Computed values

Q: What does GGA-PBEsol give for Mg3La [I4/mmm]?
A: The bulk resistivity at room temperature is 52 μΩ cm.

Task: estimate the r²SCAN result for Ti4WZn3 [P4/mmm].
Answer: bulk resistivity at room temperature 38 μΩ cm

Task: estimate the GGA-PBEsol result for Lu4NO3 [No. 221].
Answer: bulk resistivity at room temperature 16 μΩ cm

In experiments on unstrained Pd (fcc, Fm-3m), the resistivity is 10.8 μΩ cm (273 K).
Q: What does r²SCAN give for fcc palladium (+1.2% uniaxial strain parallel to [110])?
A: The bulk resistivity at room temperature is 10 μΩ cm.

Task: estimate the GGA-PBEsol result for NPdSr2Zn [No. 123].
Answer: bulk resistivity at room temperature 28 μΩ cm

Task: estimate the GGA-PBEsol result for RhSrZn [No. 74].
Answer: bulk resistivity at room temperature 36 μΩ cm

Q: What does GGA-PBEsol give for ScZrIn [I4mm]?
A: The bulk resistivity at room temperature is 28 μΩ cm.

Q: What does GGA-PBEsol give for AuCuPt2 [No. 99]?
A: The bulk resistivity at room temperature is 8 μΩ cm.

Q: What does GGA-PBEsol give for Nb3Ti2 [No. 166] (lattice parameters set to Ti2W3 values)?
A: The bulk resistivity at room temperature is 47 μΩ cm.

Task: estimate the r²SCAN result for CNZr2 [No. 51].
Answer: bulk resistivity at room temperature 43 μΩ cm

Q: What does r²SCAN give for La2Rh3Ge [R-3m]?
A: The bulk resistivity at room temperature is 29 μΩ cm.

Task: estimate the r²SCAN result for AlPdRhZr [No. 119] (remark: doubtful).
Answer: bulk resistivity at room temperature 56 μΩ cm

Q: What does r²SCAN give for Al5Ti2 [No. 12]?
A: The bulk resistivity at room temperature is 35 μΩ cm.

Task: estimate the r²SCAN result for Pd5Mg [P-62m] (on the lattice of Pd5Zn).
Answer: bulk resistivity at room temperature 19 μΩ cm

Task: estimate the GGA-PBEsol result for YRhAuAg [Pmmm].
Answer: bulk resistivity at room temperature 7 μΩ cm

Task: estimate the r²SCAN result for NTaZr [No. 129].
Answer: bulk resistivity at room temperature 22 μΩ cm